## F-terminated Si(111) (one F per top-layer Si atom), surface Si atom (bonded to 3 Si, and to Cl of the adsorbate; 1.6 Å below the adsorbate-free surface's top heavy atom) beside reacted HfCl4 (split into Cl3FHf (with F from the slab, on F) and Cl (on Si)), coverage 0.87 per nm²
PBEsol ΔSCF on r²SCAN+rVV10 geometries results
remark: its lab check passed, but had no case like this; an idealized termination; other products may be lower
binding energy E_b of the silicon 2p3/2 level with respect to the vacuum level of the surface without adsorbates (calibrated to one measured line): 106.72 eV
Si 2p3/2 CLS relative to the substrate component: 0.66 eV

## dried amorphous SiO2, with strained, exposed Si and 1.4 free OH per nm², surface Si atom (bonded to 4 O, and to N of the adsorbate; 1.5 Å below the adsorbate-free surface's top heavy atom) beside intact adsorbed aniline, coverage 0.69 per nm²
HSE06 ΔSCF on r²SCAN+rVV10 geometries results
remark: its lab check passed, but had no case like this; one small patch, and a learned potential made the glass; the surface is metastable, as it has a lower form
binding energy E_b of the silicon 2p3/2 level with respect to the vacuum level of the surface without adsorbates (calibrated to one measured line): 109.32 eV
Si 2p3/2 CLS relative to the substrate component: 0.47 eV